Simulation summary

ωB97M-V//ωB97X-D3(BJ) predicts that gaseous Mo(CO)3(PH3) (name: tricarbonyl(phosphine)molybdenum) (remark: not checked against measurements) has an IP_vert of 7.61 eV, an electron affinity at the fixed neutral geometry of 0.92 eV, an AEA of 1.05 eV and a VDE of the anion of 1.17 eV.
RPBE predicts that a supported cluster of 2 aluminum atoms on bare β-Mo$_2$N(001) (lowest-energy structure found, unreacted with the surface) (remark: the same calculation in r2SCAN+rVV10 missed its lab check) has a binding energy per atom relative to isolated adatoms (positive = bound) of 0.05 eV, a ΔE for detaching one adatom to infinite separation on the surface of 0.10 eV, an E/atom above the bulk metal of -0.12 eV and a cluster binding energy per atom with respect to atoms in vacuum (> 0 if bound) of 3.27 eV.
r2SCAN-D4//ωB97X-D3(BJ) gives dissociative electron capture by gaseous ZrCl$_4$(AsH$_3$) to give ZrCl$_3$(AsH$_3$)⁻ and atomic chlorine (remark: not checked against measurements) a minimum energy thermochemically required for the reaction at 0 K of 3.34 eV.
DD-PBE0 on HSE06 geometries gives a defect pair of a N interstitial defect and a C interstitial defect in Si (silicon) (charge 0, spin 1/2, about Cs symmetry, nucleus: Si with 4 Si at 2.33 to 2.36 Å, 3.15 Å from the atom with the most spin, mean of 2 alike) (remark: the isotropic part lacks core polarization) an isotropic HFCC of ²⁹Si of -31.9 MHz and a ²⁹Si anisotropic hyperfine parameter b (with A∥ = a + 2b) of -4.60 MHz.
r2SCAN-D4//PBE0-D3(BJ) gives the gas-phase reaction Sn(OtBu)4 + H2O → Sn(OH)(OtBu)3 + tBuOH (remark: not checked against measurements; the saddle lies below the separated products; the barrier from the reactants' complex may be much higher) an enthalpy of activation, ΔH‡, at T = 298 K for a single step, with separated reactants as the zero of enthalpy of -4.5 kJ/mol.
transition-state theory on HSE06-D3(BJ)//r2SCAN+rVV10 predicts that the reaction N-H* + HfCpCl3 → N-Hf(C5H5)Cl2* + HCl (HfCpCl3 = trichloro(cyclopentadienyl)hafnium) at a full inhibitor layer of acetic acid (bound by AcOH + NH2* → C2H3O2* + NH3; 4.3 per nm²) on amorphous Si3N4 with 4.3 NH2 and 4.3 NH per nm² (1.16 nm² cell, gas at 10 Pa) (remark: not checked against measurements; its edge-sharing tetrahedra may be unusually reactive; one patch of a glass that a learned potential made; the slab has a lower form; with estimated vibrations) has a lg(k/s⁻¹) for the reaction starting from the adsorbed state, 250 °C of -4.6.
HSE06 on r2SCAN geometries predicts that InGaZnO4 (R3m) with Hf on 25% of the In sites (3.1×10²¹ cm⁻³) (crystal with Ga and Zn in separate layers, periodic array of neutral dopants, at the undoped r2SCAN lattice, no spin-orbit coupling) (remark: not checked against measurements) has a free-electron-to-donor ratio n/N$_D$ of 1 and a calculated host bandgap before doping of 2.996 eV.
r2SCAN+rVV10//rev-vdW-DF2 gives C$_2$H$_5$ adsorbed on Al/Rh-terminated RhAl(110) (periodic surface cell of 1.01 square nanometres) (remark: not checked against measurements) an average formation energy per adsorbate at a coverage of 7.9 nm⁻², relative to gas-phase CH$_4$ and H$_2$ of 1.79 eV and an average formation energy per adsorbate at a coverage of 8.9 nm⁻², relative to gas-phase CH$_4$ and H$_2$ of 2.04 eV.